Task: estimate the r²SCAN+rVV10 with PBEsol's Born charges and ε∞ result for anatase TiO2 co-doped with 1 Y and 1 V on Ti sites per 16 formula units (lowest arrangement found, stress-free, space group P1, the ideal anatase cell's axes a ≤ b, single domain at 0 K and fixed strain) (remark: this method missed its lab check; the cell is polar, so this may be a frozen ferroelectric's response).
Answer: average static permittivity ⟨ε_s⟩ 43.7, static dielectric constant ε_0 in the a direction 46.2, static permittivity in the b direction 56.4 and static ε_r along c 28.5

Q: What does rev-vdW-DF2 give for atomic H adsorbed on Al-terminated Al3Ta(110) precovered with 3.6 N(CH3)2 per nm² (1.4 nm² cell) (remark: this method missed its lab check on clean surfaces)?
A: The formation energy relative to H2(g) is -0.32 eV and the coverage-induced change in adsorption energy from the clean surface (positive if weaker) is -0.38 eV.

Task: estimate the HSE06 ΔSCF on r²SCAN geometries result for a Zn atom (neighbours O at 1.97, 1.98 and 1.99 Å; H at 1.66 Å; nearest metal Zn at 2.80 Å; 1.66 Å from the defect) at interstitial H (charge -1; as H on metal; nearest metals Zn at 1.7 Å, Zn at 1.7 Å, Zn at 2.9 Å, Zn at 3.1 Å and Zn at 3.2 Å) in amorphous In-Zn mixed oxide with a molar In-to-Zn ratio of 1:5 (remark: not checked against measurements; a learned potential made the glass; usually not the lowest form at this charge; without the cell's charged background, about 0.2 eV higher per unit of positive charge).
Answer: ΔBE(Zn 2p) relative to the Zn mean in the defect-free film 0.01 eV

Task: estimate the DD-r²SCAN result for As on the Al site in wurtzite aluminium nitride (net spin 1 μB at charge -3 and 0 μB at charge -4) (remark: one charge is never the lowest (negative U); an unsure charge correction; such barriers missed their lab check, and real ones can be far lower).
Answer: classical thermal barrier for electron capture from the 1D configuration-coordinate model, starting charge state -3 0.04 eV and E_b (Marcus), electron capture, q = -3 0.04 eV

Task: estimate the r²SCAN with half a core hole result for an O atom (neighbours Ga at 1.80 Å (which has 4 O), In at 2.10 Å (5 O), In at 2.31 Å (6 O)) in amorphous In-Ga mixed oxide with a molar In-to-Ga ratio of 1:2 (defect-free, quenched sample 8, 1 eV broadening, energy scale calibrated to ZnO's measured peak) (remark: such values missed their lab check; a learned potential made the glass).
Answer: oxygen K-edge photoabsorption onset (defined by σ reaching 0.25 Mb) 531.82 eV, intensity-weighted mean energy of the O K-edge absorption (528–548 eV) 538.64 eV, 1st peak energy in O K-XANES (of 3 peaks) 533.7 eV, energy of the 2nd of 3 maxima in the oxygen K-edge X-ray absorption spectrum 537.3 eV and energy position of peak 3 of 3 in the O K-edge absorption spectrum 542.7 eV

Task: estimate the optB88-vdW//rev-vdW-DF2 result for the reaction BH3* + F* → BH2* + HF* on Rh(111) precovered with 11.9 F per nm² (1.01 nm² cell) (remark: not checked against measurements; an adsorbed state may be short-lived).
Answer: ΔE_r (each adsorbed species calculated separately) -2.14 eV

Task: estimate the HISS result for an O vacancy with 2 N in place of 2 O beside it near the interface of Al2SiO5 on GaN(0001) (0.8 Å into the amorphous Al2SiO5 from interface 1, the Ga face, (0001), of GaN against Al2SiO5) (remark: one site in one model; shallow levels aren't counted; involves a charge at which two N have bonded as N2 or its anion; the defect moves or rebonds away from this site; includes a wider rearrangement of the stack; its depth differs with its charge).
Answer: most stable defect charge state with the Fermi energy at the valence-band maximum of GaN 4 e and stable charge state at the CBM of GaN -2 e

Task: estimate the HSE06 ΔSCF on r²SCAN+rVV10 geometries result for a C atom (in C2H6In; bonded to 3 H and In; C-In 2.17 Å) of the adsorbed product of the step InMe3 → InMe2* + Me* on pristine InP(110) (coverage 0.68 per nm²) (remark: its lab check passed, but had no case like this; the product may have lower forms).
Answer: E_B(C 1s) (adsorbate-free surface E_vac = 0, calibrated to one experimental line) 288.80 eV

Task: estimate the LAK on r²SCAN geometries result for an In atom (bonded to 5 O; 3.99 Å from the defect) at interstitial H (charge +1; as a hydroxyl; nearest metals In at 2.4 Å, In at 2.7 Å, In at 2.7 Å, In at 2.8 Å and In at 2.8 Å) in amorphous In2O3 (remark: such values missed their lab check, which had only other elements; a learned potential made the glass).
Answer: ¹¹⁵In nuclear quadrupole coupling constant (C_Q) -154 MHz

Task: estimate the r²SCAN-D4/SMD//B3LYP-D4 result for the cleavage of the Si-N bond in SiH(OH)2-NHSiH3 (Si3N4 cluster model) by aqueous F⁻ in the presence of NH4⁺ (3 further explicit waters, etchant at 1 mol/L, its parts already together, associative path) (remark: this method missed its lab check).
Answer: product-complex free energy at 25 °C, referenced to the free reactants -17.7 kJ mol⁻¹

Q: What does r2SCAN give for RuSi (space group Pm-3m) (in shear on (110) along [1-10], other stresses relaxed)?
A: The lowest phonon frequency at 7% shear strain (small-supercell wavevectors, translational modes excluded, negative if imaginary) is 3.21 THz and the lowest phonon frequency at 10.5% shear strain (small-supercell wavevectors, translational modes excluded, negative if imaginary) is 2.04 THz.

Q: What does rev-vdW-DF2 give for the dissociation of adsorbed CH3CH(CH3)OH into adsorbed CH3CH(CH2)OH and H on CH2CHCHCH2-precovered Ru(0001) (2.0 CH2CHCHCH2 per nm²) (1.02 nm² cell) (remark: this method missed its lab check on clean surfaces' barriers; any barrier to entering the layer is left out)?
A: The saddle-point energy with respect to the gaseous reactant is 0.09 eV.

Task: estimate the r²SCAN with HSE06 band edges result for Fe on Ge's site in rutile GeO2 (space group P42/mnm) (with the pure elements as reservoirs) (remark: not checked against measurements).
Answer: formation energy (E_F = E_g/2) 1.39 eV and defect charge state q (E_F at midgap) 0.00 e

Q: What does r²SCAN+rVV10 give for a gain peak (mostly the bend of CH bonded to two C and Hf; the 3rd highest in wavenumber of 4 such) in the infrared difference spectrum (after less before, reacting groups only, field normal to the surface, 20 cm-1 line width) of the step O-H* + HfCp2Cl2 → O-Hf(C5H5)2Cl* + HCl on hydroxylated monoclinic HfO2(-111) with terminal and bridging OH densities of 2.3 and 2.3 nm⁻² respectively (1.3 nm² cell) (remark: such values missed their lab check in r2SCAN+rVV10; other bonds also changed, which the equation doesn't show; the product may have lower forms)?
A: The harmonic frequency is 1089 cm-1.

Task: estimate the HSE06-D3(BJ)//r²SCAN+rVV10 result for the ligand transfer F* + Si(CH3)4 → CH3* + SiF(CH3)3, which hands CH3 to a top Ga atom (originally bonded to 5 F) on a-GaF3 (1.39 nm² cell) (remark: r2SCAN+rVV10 missed its lab check on barriers; one site of one small amorphous model).
Answer: activation energy from the adsorbed state 1.07 eV, TS energy relative to separated reactants 0.49 eV and barrier for the reverse step, starting from the adsorbed products 1.37 eV

Task: estimate the LC-ωPBE-D3(BJ)/SMD//B3LYP-D4 result for silicon–silicon bond cleavage of Si(OH)3–SiH2CH3 by HF2⁻ in water, modelling carbon-doped silicon (3 further explicit waters, etchant at 1 mol/L, associative path) (remark: this method missed its lab check).
Answer: G(reactant complex) − G(separated reactants) at 25 °C 15.7 kJ mol⁻¹, free energy of TS1 (Si–F formation with H transfer) relative to the isolated reactants at 25 °C 61.2 kJ mol⁻¹, Gibbs free energy of the intermediate (adduct) relative to the separated reactants at 25 °C 33.8 kJ mol⁻¹, ΔG(separated reactants → TS2) at 25 °C (H transfer with Si–Si bond breaking) 109.6 kJ mol⁻¹ and product-complex free energy at 25 °C, referenced to the free reactants -93.4 kJ mol⁻¹

Task: estimate the r2SCAN result for an O atom (bonded to 1 Ga and 3 Zn; 2.01 Å from the defect) at interstitial H (charge -1; as a hydroxyl; nearest metals Zn at 2.4 Å, Zn at 2.4 Å, Zn at 2.4 Å, Ga at 2.6 Å and In at 2.7 Å) in amorphous In-Ga-Zn-O (In:Ga:Zn = 5:1:6) (remark: such values missed their lab check; a learned potential made the glass; it may ionize in a larger cell; metals trap two of the electrons, and in HSE06 such forms are almost never as stable as charge +1; includes a lasting rearrangement of the glass).
Answer: C_Q(¹⁷O) -2.45 MHz and EFG tensor asymmetry 0.74

Task: estimate the r2SCAN result for B on the Mg site paired with N on the O site in B1 magnesium monoxide (charge 0, Cs symmetry, local vibrational mode: the 2nd highest of 4) (remark: its lab check passed, but had no case like this).
Answer: harmonic wavenumber shift Δν for ¹⁵N-for-¹⁴N substitution at the defect's nitrogen atom -1.1 cm-1 and change in harmonic wavenumber when the defect's boron-11 atom is replaced by boron-10 33.4 cm-1

Q: What does RPBE//rev-vdW-DF2 give for BH3 adsorbed on the (110) face of molybdenum already covered with 2.3 cyclopentadienyl ligands per square nanometer (1.75 nm² cell) (remark: the same calculation in rev-vdW-DF2 missed its lab check on clean surfaces; the clean surface's cell may differ in width)?
A: The coverage-induced change in adsorption energy from the clean surface (positive if weaker) is 0.06 eV.

Q: What does HSE06 give for an interface-adjacent H interstitial at the coherent Al0.5Ga0.5N/GaN(0001) heterointerface (5.3 Å into the GaN from interface 1, the Ga face, (0001), of GaN against Al0.5Ga0.5N, bonded to 1 N at charge +1, bonded to 3 Ga at charge -1) (remark: one site in one model; its depth differs with its charge; this method missed its lab check)?
A: The disproportionation energy U_eff for 2 D^q → D^(q+1) + D^(q−1), q = 0 is -1.76 eV.

Q: What does LAK on r²SCAN geometries give for an In atom (bonded to 5 O; 2.58 Å from the defect) at interstitial H (charge +1; as a hydroxyl; nearest metals In at 2.6 Å, In at 2.6 Å, In at 2.7 Å, In at 2.7 Å and In at 2.8 Å) in amorphous In-Ga-Zn-O (In:Ga:Zn = 5:1:3) (remark: such values missed their lab check, which had only other elements; a learned potential made the glass)?
A: The ¹¹⁵In nuclear quadrupole coupling constant (C_Q) is 154 MHz.

Q: What does PBEsol on HSE06 geometries give for Ga on the Al site paired with Zr on the Al site in sapphire (aluminum(III) oxide) (charge 0, spin 1/2, about C1 symmetry, nucleus: Zr with 6 O at 2.00 to 2.19 Å, part of the defect and with the most spin) (remark: not checked against measurements; this charge is never the stable one)?
A: The ⁹¹Zr quadrupole coupling constant C_Q is -47.5 MHz.

Task: estimate the LAK with a full core hole on r²SCAN geometries result for an O atom (of a hydroxyl; neighbours Ga at 1.90 Å (which has 4 O), In at 2.21 Å (6 O); H at 0.976 Å; 0.98 Å from the defect) at interstitial H (charge +1; as a hydroxyl; nearest metals Ga at 2.4 Å, Ga at 2.7 Å, In at 2.8 Å, Ga at 3.1 Å and Ga at 3.4 Å) in amorphous In-Ga-Zn oxide (In:Ga:Zn = 3:2:1) (remark: such values missed their lab check; a learned potential made the glass).
Answer: change in oxygen K-edge X-ray absorption onset energy from that of the same atom without the defect 1.82 eV and O K-edge XAS centroid shift vs. the same atom in the defect-free structure 0.49 eV

Q: What does ωB97X-D3(BJ) give for the gas-phase ligand metathesis Sc(N(CH3)2)3 + SiH2Cl2 ⟶ Sc(N(CH3)2)2Cl + SiH2ClN(CH3)2?
A: The Sc-Cl distance (new bond, first product) is 2.35 Å, the Mayer bond order (MBO) of the newly formed Sc–Cl bond in the first product is 0.95, the Hirshfeld partial charge on the Sc atom of the first product is 0.68 e, the new Si–N bond length in the second product is 1.70 Å, the Mayer bond order between the newly bonded Si and N atoms in the second product is 1.21 and the partial atomic charge of silicon in the second product (Hirshfeld method) is 0.36 e.